1. CrMnO4 in Cmmm: DFT-PBEsol heat of formation -1.87 eV atom⁻¹
2. KAgH2O2 in Pm: PBE+D3(BJ) (remark: doubtful: it relaxed to a cell whose proportions differ from the given one's by over 8%) heat of formation -0.90 eV atom⁻¹
3. Ca$_2$HfSnO$_6$ in Amm2: SevenNet-0 (machine-learned potential) heat of formation -2.74 eV atom⁻¹
4. Ti$_2$RuNiSi$_2$ in P2$_1$/m: DFT-PBE heat of formation -0.81 eV atom⁻¹
5. Te$_2$Ta$_2$S$_9$ in Fdd2: DFT-PBEsol heat of formation -0.37 eV atom⁻¹
6. K4AgAuP2 in Cm: PET-MAD-S 1.6 (machine-learned potential) heat of formation -0.54 eV atom⁻¹
7. BiNbO$_4$ in P$\bar{4}$m2: DFT-PBE heat of formation -1.89 eV atom⁻¹
8. TiIn$_3$O$_6$ in R3: SevenNet-l3i5 (machine-learned potential) heat of formation -1.86 eV atom⁻¹
9. Pb2Cr2Te5 in P-3m1: rVV10 heat of formation -0.15 eV atom⁻¹
10. SnPbI$_4$ in P2/m: rev-vdW-DF2 heat of formation -0.87 eV atom⁻¹
11. Al$_2$NP in R3m: DFT (LDA) heat of formation -0.79 eV atom⁻¹
12. ScB$_2$N$_3$ in Fmm2: rev-vdW-DF2 heat of formation -1.16 eV atom⁻¹
13. FeTe in F$\bar{4}$3m: SevenNet-0 (machine-learned potential) (remark: not the ground state) heat of formation 0.22 eV atom⁻¹
14. Y$_2$CdSe$_4$ in P3m1, P3m1-type order, 25% pairs of dissimilar atoms: DFT-r2SCAN (remark: doubtful: it includes the strain energy of another functional's geometry) heat of formation -1.41 eV atom⁻¹
15. VTaNbC$_3$ in C2/m, C2/m-type order, 67% pairs of dissimilar atoms: DFT-r2SCAN heat of formation -0.64 eV atom⁻¹
16. SrMgTi2O6 in Fm-3m: RPBE heat of formation -2.63 eV atom⁻¹